## K2AuP (Cmcm)
DFT-PBE results
formation energy per atom: -0.51 eV/atom

## Cs2NiPdF6 (P4/mmm)
r²SCAN+U results
formation energy per atom: -2.36 eV/atom

## KMn2Cl6 (I-42m)
r²SCAN+U+rVV10 results
formation energy per atom: -1.57 eV/atom

## Hg3Te2Cl2 (I213)
r²SCAN+rVV10 results
formation energy per atom: -0.55 eV/atom

## KC4N3 (R3m)
r²SCAN+rVV10 results
formation energy per atom: -0.09 eV/atom

## V4W3Ir5 (P4/mmm)
DFT-r2SCAN results
formation energy per atom: -0.31 eV/atom

## TiNiB2 (Pnma)
DFT-PBE results
formation energy per atom: -0.72 eV/atom

## Cs3KHgSe3 (Cc)
r²SCAN+rVV10 results
formation energy per atom: -1.13 eV/atom